Compound	Symmetry	System	Theory	Remark	Result
Ru	Fm-3m	in tension along [111], other stresses relaxed	r2SCAN	past the first instability in r2SCAN	minimum Ru–Ru distance at maximum stress among atoms that are neighbors in the unstrained crystal 2.61 angstrom; d_max(Ru–Ru) at peak stress over the neighbour pairs of the undeformed lattice 3.02 angstrom
RuAl (ruthenium aluminide)	Pm-3m	pure shear stress on the (123) plane in the [-1-11] direction	r2SCAN	past the first instability in r2SCAN	minimum Ru–Ru distance at maximum stress among atoms that are neighbors in the unstrained crystal 2.8 angstrom; d_max(Ru–Ru) at peak stress over the neighbour pairs of the undeformed lattice 3.41 angstrom; minimum Al–Al distance at maximum stress among atoms that are neighbors in the unstrained crystal 2.8 angstrom; d_max(Al–Al) at peak stress over the neighbour pairs of the undeformed lattice 3.41 angstrom; d_min(Ru–Al) at peak stress (neighbor pairs of the unstrained lattice) 2.53 angstrom; maximum Ru–Al bond length at peak stress (bonds as defined in the unstrained crystal) 2.74 angstrom